{"formula": "3-layer stack of BN in Ab Ca Ab stacking", "case": "stacking read from the bottom up, capitals denote anions, electrostatically doped in a symmetric double-gate geometry, carrier temperature 300 K, ions clamped", "xc": "LDA", "remark": "not checked against measurements; rough if the carriers fill a light pocket", "height of the Fermi level above the top of the valence band at 3×10¹³ holes per square centimeter [meV]": 16, "height of the Fermi level above the top of the valence band at 1×10¹³ holes per square centimeter [meV]": 47, "height of the Fermi level above the top of the valence band at 0.3×10¹³ holes per square centimeter [meV]": 78}
{"formula": "2L WSSe (SWSe–SeWS, AbA BcB stacking)", "case": "stacking read from the bottom up, capitals denote anions, electrostatically doped in a symmetric double-gate geometry, carrier temperature 300 K, ions clamped", "xc": "rev-vdW-DF2", "remark": "not checked against measurements; rough if the carriers fill a light pocket", "height of the Fermi level above the top of the valence band at 3×10¹³ holes per square centimeter [meV]": -46, "height of the Fermi level above the top of the valence band at 1×10¹³ holes per square centimeter [meV]": 3, "height of the Fermi level above the top of the valence band at 0.3×10¹³ holes per square centimeter [meV]": 41, "Fermi level relative to the conduction band minimum at an electron density of 0.3×10¹³ cm⁻² [meV]": -73, "Fermi level relative to the conduction band minimum at an electron density of 1×10¹³ cm⁻² [meV]": -40, "Fermi level relative to the conduction band minimum at an electron density of 3×10¹³ cm⁻² [meV]": -5}
{"formula": "untwisted double-layer WSe2 with staggered AbA BcB stacking order", "case": "stacking read from the bottom up, capitals denote anions, electrostatically doped in a symmetric double-gate geometry, carrier temperature 300 K, ions clamped", "xc": "rev-vdW-DF2", "remark": "not checked against measurements; rough if the carriers fill a light pocket", "height of the Fermi level above the top of the valence band at 3×10¹³ holes per square centimeter [meV]": -45, "height of the Fermi level above the top of the valence band at 1×10¹³ holes per square centimeter [meV]": 2, "height of the Fermi level above the top of the valence band at 0.3×10¹³ holes per square centimeter [meV]": 40, "Fermi level relative to the conduction band minimum at an electron density of 0.3×10¹³ cm⁻² [meV]": -69, "Fermi level relative to the conduction band minimum at an electron density of 1×10¹³ cm⁻² [meV]": -36, "Fermi level relative to the conduction band minimum at an electron density of 3×10¹³ cm⁻² [meV]": -1}
{"formula": "4L MoSe2 (AbA/BcB/CaC/AbA)", "case": "stacking read from the bottom up, capitals denote anions, electrostatically doped in a symmetric double-gate geometry, carrier temperature 300 K, ions clamped", "xc": "r²SCAN+rVV10", "remark": "not checked against measurements; rough if the carriers fill a light pocket", "height of the Fermi level above the top of the valence band at 3×10¹³ holes per square centimeter [meV]": -61, "height of the Fermi level above the top of the valence band at 1×10¹³ holes per square centimeter [meV]": -11, "height of the Fermi level above the top of the valence band at 0.3×10¹³ holes per square centimeter [meV]": 29, "Fermi level relative to the conduction band minimum at an electron density of 0.3×10¹³ cm⁻² [meV]": -72, "Fermi level relative to the conduction band minimum at an electron density of 1×10¹³ cm⁻² [meV]": -39, "Fermi level relative to the conduction band minimum at an electron density of 3×10¹³ cm⁻² [meV]": -10}